When In2Ga2S2TeSe in No. 157 is calculated with HSE06 hybrid DFT (remark: doubtful: it includes the strain energy of another functional's geometry), the ΔH_mix relative to InGaSSe (P-6m2) and InGaSTe (P-6m2) is -1.908 meV/atom.
When In6Ga6S6TeSe5 in No. 157 is calculated with HSE06 hybrid DFT (remark: doubtful: it includes the strain energy of another functional's geometry), the ΔH_mix relative to InGaSSe (P-6m2) and InGaSTe (P-6m2) is -0.822 meV/atom.